First-principles data

Crystal  Symmetry  System  Theory  Remark  Result
Hf2N(01-13) slab  P-3m1  -  r2SCAN  -  surface formation energy 2.38 J/m^2
Al2O  P-3m1  -  r2SCAN+rVV10  -  bulk modulus B 127 GPa
V2Ga2C  P63/mmc  (0001) surface  r2SCAN  -  surface formation energy 1.54 J/m^2
AgCu9Be5Si5Te20  I-4  -  HSE06  -  calculated band gap in the presence of spin-orbit coupling 1.14 eV
AcAl2  I41/amd  -  r2SCAN  -  E_f -0.45 eV per atom
chalcopyrite AgInS2(110) slab  I-42d  -  r2SCAN  on (110), next to In and S  r2SCAN activation energy for H2 dissociation from the gas phase 0.96 eV; energy barrier for H2 dissociation from the molecularly adsorbed state (r²SCAN) 1.03 eV; r²SCAN transition state energy for dissociative chemisorption of H2 0.96 eV; r2SCAN energy of H2 fragments coadsorbed on neighboring sites -0.14 eV
L12 Ti3Al  Pm-3m  -  r2SCAN  -  net magnetization 0.00 Bohr magnetons per atom
Ni6CuZnN2  Pm-3m  -  r2SCAN  -  crystallographic density D_x 8.27 g/cm^3; decomposition energy ΔE_d (compound minus competing phases) 0 meV atom⁻¹; crystal binding energy relative to isolated atoms 4.38 eV per atom; total density of states (TDOS) at E_F 0.79 per eV per atom
SrRh2O4  Pnma  -  r2SCAN  -  modulus of elasticity in shear 87 GPa; Young's modulus of elasticity 227 GPa
Mn4Ni7Ge6(111) slab  Im-3m  slab: large  RPBE  -  hydrogen adsorption energy calculated with the RPBE functional -0.38 eV; ΔE_CH3* (RPBE) 1.01 eV; RPBE adsorption energy of H relative to that of CH3 -1.38 eV
MgTiTeO6  P321  -  r2SCAN  -  cell volume per atom 10.9 Å^3/atom
Er6Cu2Al(121) slab  Immm  -  r2SCAN  -  surface formation energy 1.28 J/m^2
CsAlAs2Se5  P1  -  HSE06  -  calculated band gap 2.54 eV
V2SiTe4  P-1  -  r2SCAN+rVV10  -  crystallographic density D_x 6.26 g/cm^3; decomposition energy ΔE_d (compound minus competing phases) 67 meV atom⁻¹; crystal binding energy relative to isolated atoms 3.94 eV per atom
Y2Zr7N10  P-1  -  r2SCAN  -  cell volume per atom 13.1 Å^3/atom
MgCdSe2  P-4m2  -  r2SCAN+rVV10  -  E_f -1.09 eV per atom